Calculated properties

r2SCAN+D3(BJ) predicts that Ga replacing Pt (GaPt) in Zr2PtS6 (P-3m1) (1 out of 4) has a lattice constant a of 3.623 Å, a lattice constant c of 16.72 Å, a mean distance from the doped site to its 6 nearest neighbours of 2.477 Å and a change in volume per atom of -0.700 %. DFT (r2SCAN) predicts that Ti substituting for Y (site 3 of 3) in MgY2Zn3 (P-3m1) (1 in 12) has a lattice constant a of 4.817 Å, a lattice constant c of 12.09 Å, a mean distance from the doped site to its 14 nearest neighbours of 3.053 Å and a change in volume per atom of -2.361 %. hybrid DFT (HSE06) gives SnGeSi2O8 (P-4) a lattice constant a of 5.137 Å and a lattice constant c of 7.728 Å. DFT (PBEsol) gives Se replacing I (SeI) in AgFeI4 (I-4) (25% Se doping) (remark: not the ground state) a lattice constant a of 5.874 Å, a lattice constant c of 10.91 Å, a mean distance from the doped site to its 2 nearest neighbours of 2.358 Å and a change in volume per atom of -14.71 %. DFT (r2SCAN) gives Zn replacing Al (ZnAl) (next to 1 Ag, 6 Al and 5 Cu) in Ag3Cu2Al5 (Cm) (1 out of 15) a lattice constant a of 9.897 Å, a lattice constant b of 2.854 Å, a lattice constant c of 10.78 Å, a mean distance from the doped site to its 12 nearest neighbours of 2.740 Å and a change in volume per atom of -0.426 %. DFT (r2SCAN) gives N substituting for O (2-fold site) in NiV2O6 (Amm2) (16.7% N) a lattice constant a of 5.162 Å, a lattice constant b of 5.306 Å, a lattice constant c of 9.317 Å and a change in volume per atom of -0.457 %. DFT (r2SCAN) predicts that Ni replacing Nb (NiNb) in Ba2LaNbO6 (C2/m) (1 out of 4) has a lattice constant a of 10.46 Å, a lattice constant b of 6.044 Å, a lattice constant c of 6.134 Å, a mean distance from the doped site to its 6 nearest neighbours of 1.907 Å and a change in volume per atom of -2.023 %. DFT (r2SCAN) gives I replacing Te (ITe) in Cd5S2Se2Te (Cm) (1 out of 4) a lattice constant a of 22.58 Å, a lattice constant b of 4.339 Å, a lattice constant c of 6.127 Å, a mean distance from the doped site to its 4 nearest neighbours of 3.042 Å and a change in volume per atom of 1.331 %. DFT (PBEsol) gives Al replacing Mg (AlMg) in Mg2In9Sn (P4/mmm) (1 out of 4) a lattice constant a of 4.645 Å, a lattice constant c of 13.65 Å, a mean distance from the doped site to its 12 nearest neighbours of 3.227 Å and a change in volume per atom of -0.211 %. DFT (r2SCAN) gives N substituting for O (site 2 of 2) in Fe2TeO6 (P42/mnm) (4.17% N) a lattice constant a of 4.630 Å, a lattice constant c of 9.068 Å, a mean distance from the doped site to its 3 nearest neighbours of 1.941 Å and a change in volume per atom of -0.146 %. DFT (PBEsol) gives Pd substituting for Ni (site 2 of 4) in IrCo5Ni4 (P3m1) (8.33% Pd) a lattice constant a of 2.528 Å, a lattice constant c of 20.06 Å, a mean distance from the doped site to its 12 nearest neighbours of 2.575 Å and a change in volume per atom of 1.278 %. DFT (r2SCAN) gives Zr substituting for La (15-fold site) in La3AlO (Cmcm) (1 in 18) a lattice constant a of 3.855 Å, a lattice constant b of 12.87 Å, a lattice constant c of 10.16 Å, a mean distance from the doped site to its 2 nearest neighbours of 2.210 Å and a change in volume per atom of -2.532 %. r2SCAN+rVV10 predicts that SnSb4Se7 (P21/m) has a lattice constant a of 11.63 Å, a lattice constant b of 4.018 Å and a lattice constant c of 14.79 Å. DFT (PBEsol) gives Eu substituting for Y in Sr3YRhO6 (R-3c) (1 in 4) a lattice constant a of 9.701 Å, a lattice constant c of 11.29 Å, a mean distance from the doped site to its 6 nearest neighbours of 2.321 Å and a change in volume per atom of 0.401 %. DFT (r2SCAN) predicts that HfPdNiAl (P-6m2) has a lattice constant a of 4.156 Å, a lattice constant c of 8.320 Å, a density of 9.890 g/cm³, a mean distance to the nearest neighbour of 2.561 Å and a shortest distance between two atoms of 2.470 Å. DFT (r2SCAN) predicts that Ge substituting for As in Pd4Cu3As (I4/mmm) (1 in 4) has a lattice constant a of 4.373 Å, a lattice constant c of 11.39 Å, a mean distance from the doped site to its 14 nearest neighbours of 2.777 Å and a change in volume per atom of -0.357 %.